Calculated properties

low-density amorphous InGaZnO4 (4.75 g/cm³), In atom (with a share of the trapped electrons; neighbours O at 2.10, 2.23, 2.31, 2.43 and 2.45 Å; nearest metal In at 2.81 Å; 2.02 Å from the defect) at an O vacancy (charge 0; the missing O was bonded to 3 In and 1 Ga; nearest metals In at 2.0 Å, Ga at 2.0 Å, In at 2.2 Å, In at 2.5 Å and Zn at 3.5 Å); r²SCAN (remark: a learned potential made the glass); change in atomic-sphere s occupancy Δns (same atom, with the defect minus without): 0.08